Calculated properties

TiCrC [#160], neutral native chromium interstitial (Cr_{i}), 36-atom cell
functional: BLYP
near-Fermi-level density of states (DOS, window half-width ≈ 0.4 eV): 0.825 states/eV per atom

MgScPtAu [#216]
functional: HSE06
near-Fermi-level density of states (DOS, window half-width ≈ 0.4 eV): 0.413 states/eV per atom

Nb3In [#223], iridium-for-indium substitution (Ir_{In}), 1 in 8
functional: mBEEF
near-Fermi-level density of states (DOS, window half-width ≈ 0.4 eV): 1.144 states/eV per atom

TaW3S5Se3 [#6], neutral vacant sulfur site (Va_{S}) (site 5 of 5), 24-atom cell
functional: rVV10
remark: doubtful: the average over energy may be far from the value at the Fermi level itself, and can even change the other way
near-Fermi-level density of states (DOS, window half-width ≈ 0.4 eV): 0.163 states/eV per atom